Calculated properties

1. molybdenum disilicide, surface step with line direction [1-10] on the (110) plane, C11b-type, (3 3 -2) vicinal surface, terrace width 11.7 Å, unreconstructed one-layer-high step, edge termination most stable in PBEsol at mid-range μ, lowest-coordinated Si with CN = 5, non-stoichiometric with +1 Si per period beyond bulk and terrace content: r2SCAN+rVV10 on rescaled PBEsol geometries (remark: this method missed its lab check) step formation energy per period at chemical potentials midway between the elemental limits 272 meV, step line energy at the midpoint of the chemical potential range bounded by the pure elements 60.2 meV/Å, step energy per repeat unit under Mo-rich conditions (Δμ_Mo = 0 relative to elemental Mo) 639 meV, step energy per repeat unit under Si-rich conditions (Δμ_Si = 0 relative to elemental Si) -95 meV
2. iridium (Fm-3m), surface step with line direction [001] on the (110) plane, vicinal model: unreconstructed (430), single-height steps, terrace width = 9.5 Å: LDA on rescaled PBEsol geometries (remark: the same calculation in r2SCAN+rVV10 missed its lab check; not converged with the slab's thickness or the k-mesh) E_step per period along the step 318 meV, step energy per unit length 83.1 meV/Å
3. nickel (Fm-3m), close-packed B-type step (triangular microfacet) on the (111) surface, vicinal model: unreconstructed (553), single-height steps, terrace width = 9.2 Å: LDA on rescaled PBEsol geometries (remark: the same calculation in r2SCAN+rVV10 missed its lab check) E_step per period along the step 446 meV, step energy per unit length 184.1 meV/Å
4. tungsten (Im-3m), surface step with line direction [010] on the (100) plane, vicinal model: unreconstructed (301), single-height steps, terrace width = 4.7 Å: RPBE on rescaled PBEsol geometries (remark: the same calculation in r2SCAN+rVV10 missed its lab check; not converged with the slab's thickness or the k-mesh; the unreconstructed terrace may be unstable against steps) E_step per period along the step -59 meV, step energy per unit length -18.3 meV/Å